| Crystal | Symmetry | System | Method | Remark | Workfunction [eV] |
|---|---|---|---|---|---|
| (1 1 0) tetragonal Zn8Cu surface | I4/mmm, no. 139 | thickness t = 11.4 Å | HSE12s | - | 4.30 |
| (0 1 0) orthorhombic AuPdCs2O4 surface | Amm2, no. 38 | thickness t = 10.4 Å | GGA-PBEsol | - | 3.56 |
| SrCuAs | P-6m2 | (11-20) surface, 10.4 Å film | vdW-DF2 | - | 3.73 |
| Au4PdCa5 | - | (110) surface slab, approximately 8 Å thick, with Cu on the outermost Au sites | HSEsol | - | 2.85 |
| (1 1 0) cubic Al2RhIr surface | Fm-3m, no. 225 | thickness t = 4.2 Å | GGA-PBEsol | doubtful | 5.01 |
| (0 0 1) monoclinic AlNi2P surface | P2_1/c, no. 14 | thickness t = 7.8 Å | HSE | - | 4.74 |
| (1 0 1) tetragonal Cu2Pt3Mo surface | P4/mmm, no. 123 | thickness t = 5.3 Å | HSE | - | 5.28 |
| Ba2As | - | (100) surface slab, thickness t ≈ 10 Å | GGA-PBEsol | - | 2.06 |
| (0001) trigonal TaCs2Br6 surface | P-3m1, no. 164 | thickness t = 6.3 Å | GGA-PBEsol | - | 3.50 |
| (10-10) hexagonal MnGe surface | P6/mmm, no. 191 | thickness t = 11.6 Å | GGA-PBEsol | - | 4.47 |
| (1 0 0) monoclinic Pd7Sc3 surface | C2/m, no. 12 | thickness t = 21.1 Å | WC | - | 3.35 |
| Ti2ZrMoSe8 | - | S substituting for Se (next to 1 Mo and 2 Ti) in a sheet, 1 in 16 | HSE | - | 5.71 |
| (11-20) trigonal PdCo6Fe surface | P3m1, no. 156 | thickness t = 3.8 Å | HSE12 | doubtful: the run may have ended in a false, metastable or unconverged electronic or spin state | 4.25 |
| (1 0 0) tetragonal GaPd2LaGe surface | P4/nmm, no. 129 | thickness t = 8.6 Å | rev-vdW-DF2 | - | 3.95 |
| (1 0 0) orthorhombic CoZr3Ge2 surface | Pnma, no. 62 | thickness t = 10.6 Å | LDA | - | 4.25 |
| Cu3YMg3 | - | (0001) surface slab, ~9 Å thick, indexed on the ordered crystal's axes | LDA | - | 3.89 |
| (1 1 0) tetragonal ordered MgIn0.8Al0.2 surface | P4/mmm, no. 123 | thickness t = 6.8 Å | GGA-PBEsol | - | 3.90 |
| Fe4Pd4Ni5 | - | (100) film, about 9 Å thick (on the ordered crystal's own axes), with Mn for the outermost Fe | r²SCAN | - | 4.36 |
| CaFe2SiP | - | (100) film, about 8 Å thick | GGA-PBEsol | - | 3.94 |
| (11-20) rhombohedral In2Ti2N surface | R-3m, no. 166 | thickness t = 9.4 Å | AM05 | - | 3.29 |
| (0 0 1) monoclinic AuRuLa4 surface | C2/c, no. 15 | thickness t = 12.2 Å | GGA-PBEsol | - | 2.71 |
| (0 1 0) orthorhombic Ga2Sr2BaSi2 surface | Immm, no. 71 | thickness t = 12.1 Å | GGA-PBEsol | - | 3.35 |
| (1 1 0) tetragonal CuPt2Mo surface | P4/mmm, no. 123 | thickness t = 7.8 Å | HSE | - | 4.85 |
| SrRhAs | P63/mmc | (11-20) surface, 8.3 Å film | HSE | - | 3.42 |
| ZrS | - | (100) surface slab, thickness t ≈ 9 Å | rVV10 | - | 3.59 |
| Y2ZrP3 | I4/mmm | (100) surface, 9.7 Å film | HSE | - | 3.58 |
| (0 1 0) monoclinic AlZn2Ba2 surface | C2/m, no. 12 | thickness t = 9.9 Å | optB88-vdW | - | 1.60 |
| (11-20) hexagonal Zr4AsN2S surface | P-6m2, no. 187 | thickness t = 6.8 Å | GGA-PBEsol | - | 3.38 |
| Hf2TiNbN4 | R3m | (11-20) surface, 6.2 Å film | HSE | - | 3.22 |
| (10-11) rhombohedral Cu2Ni2Ru surface | R-3m, no. 166 | thickness t = 4.4 Å | HSE | - | 4.59 |
| (1 0 0) orthorhombic AlAg2BaSe4 surface | I222, no. 23 | thickness t = 10.4 Å | GGA-PBEsol | doubtful: a label or description may not fit the structure that was computed | 5.52 |
| (0 1 0) monoclinic CuCa2Ge2 surface | C2/m, no. 12 | thickness t = 6.5 Å | LDA | - | 3.68 |